First-principles data

compound; case; functional; remark; ¹⁷O C_Q [MHz]; ηQ
amorphous gallium-zinc oxide (1:1 Ga:Zn); "O atom (bonded to 2 Ga and 1 Zn; 3.54 Å from the defect) at an O vacancy with one H 2.5 Å away (charge -1; as H on metal; the missing O was bonded to 1 Ga and 2 Zn; the metals nearest to the vacant site are Ga at 1.6 Å, Zn at 1.7 Å, Zn at 2.2 Å, Ga at 2.9 Å and Ga at 3.3 Å)"; DFT-r2SCAN; "such values missed their lab check; a learned potential made the glass; metals trap two of the electrons"; 3.98; 0.32